Computed values

rVV10 run on AgPS4 [P-1], Ge dopant on a P site, 1/6 substitution (remark: doubtful: the moment doesn't fit the electron count, so bands are partly filled on this k-mesh) finished: total spin magnetic moment of the cell = 0.739 Bohr magnetons, maximum local spin moment = 0.095 Bohr magnetons
DFT-r2SCAN run on HgCu2GeS3Se [Cm] finished: calculated band gap = 0.23 eV
BEEF-vdW run on intermetallic La2Y4LiAg5 [I4/mmm] finished: formation energy per atom = -0.23 eV atom⁻¹
DFT-PBEsol run on ZrTi3Au4 [P4mm], neutral Zr vacancy, 32-atom cell, from the pure elements finished: E_form = 3.05 eV